crystal & space group & case & theory & remark & calculated bandgap energy [eV] \\
\hline
BiSbTe3 & R3m & +0.75% uniaxial strain along [1-100] & PBE+D3(BJ) & doubtful: the gap is so narrow that the bands may be crossed or inverted & 0.06 \\